At the LAK level, La2Zr2O7 [No. 227] shows a C33 of 276 GPa, a C44 of 90.4 GPa and a C66 of 90.4 GPa.

According to vdW-DF2, ScAlO3 perovskite has a C33 of 368 GPa, a C44 of 108 GPa and a C66 of 141 GPa.